AlMn on amorphous HfSiO4 was studied in r2SCAN with HSE06 band edges (remark: a learned potential made the glass; doubtful), where its hole injection barrier equals 4.964 eV.
crystalline Hf$_3$VC$_4$ in contact with a-Al$_2$O$_3$, interfacial oxygen 7 nm⁻² was studied in r2SCAN with HSE06 band edges (remark: a learned potential made the glass; doubtful), where its hole injection barrier equals 4.365 eV.
a film of cubic ErMg (110) on orthorhombic InGaN$_2$ (100) [wurtzite (11-20)] was studied in r2SCAN+rVV10, where its shortest distance across the interface equals 2.10 angstrom and its interface dipole equals 0.06 eV.
a film of hexagonal WN (10-10) on cubic ThTe (110) was studied in r2SCAN+rVV10, where its interfacial work of separation equals 2.52 J m-2, its shortest distance across the interface equals 2.44 angstrom and its work function difference (WN minus ThTe) equals 2.48 eV.